Simulation summary

Formula & Symmetry & Method & Remark & Result \\
\hline
Mg3RhCd2 & P4/mmm, no. 123 & r²SCAN & without LO-TO splitting & highest phonon wavenumber at q = 0 (without LO–TO splitting) 338 cm-1 \\
Cs2AgTlCl5F & I4mm, no. 107 & HSE & - & computed bandgap 1.09 eV \\
Cd7S5Se2 & R3m, no. 160 & HISS & - & computed bandgap 2.01 eV \\
KLi2PS4 & I-42m & r²SCAN+D4 & doubtful: it includes the strain energy of another functional's geometry & enthalpy of formation -1.19 eV atom⁻¹ \\